First-principles data

ZnBeSTe in R3m, +0.8% uniaxial strain along [0001] by LDA (VWN) -> calculated min. direct gap 0.840 eV
AlB2P3 in P3m1 by r²SCAN+D3(BJ)-ATM -> volume per atom 14.3 Å^3/atom
red copper oxide in Pn-3m, +2.25% uniaxial strain along [111], other dimensions held by rigid-ion Morse (force field) -> strain energy per atom 2.747 meV per atom, uniaxial stress σ (positive in tension) 2.977 GPa
BiCd6Ba2Sb in Amm2, on the lattice of Ba2In6BiSb by PET-OMat-S (machine-learned potential) (remark: without LO-TO splitting) -> highest phonon wavenumber at q = 0 (without LO–TO splitting) 104 1/cm
ordered Mg2Sn0.5Si0.5O4 in P3m1 by DFT (PBEsol) -> static εr 11.0
AlGa4BN6 in R3, +1% uniaxial strain along [0001] by DFT (PBEsol) -> wavenumber of the lowest-lying optical phonon at the Brillouin zone centre (negative if imaginary) 159.3 1/cm, mean clamped-ion dielectric constant 5.622, n∞ (orientational average) 2.371, linear birefringence (e-ray index minus o-ray index) 0.081
ZnScAl2 in F-43m, on the lattice of Mg2ScZn by MS2 -> calculated VBM–CBM gap 0.00 eV
Pb3Ge5 in Pmm2 by DFT-LDA -> bulk modulus B0 51 GPa
LuSrO4 in Cm by DFT (PBEsol) (remark: doubtful: a missing or small moment may come from starting with too little spin, or none) -> DOS within ~0.2 eV of EF 1.000 states/eV per atom
HfZrNi4B4 in Cmmm, +2.4% shear strain between [001] and [010] by DFT (PBEsol) -> DOS within ~0.2 eV of EF 0.537 states/eV per atom, strain energy per atom 3.135 meV per atom, tangential stress 4.221 GPa
Cd2MgS2Se in I-4m2 by PET-OMAD-S (machine-learned potential) (remark: without LO-TO splitting) -> highest phonon wavenumber at q = 0 (without LO–TO splitting) 333 1/cm
BAl3P2Sb2 in Cm by BEEF-vdW -> volume per atom 22.5 Å^3/atom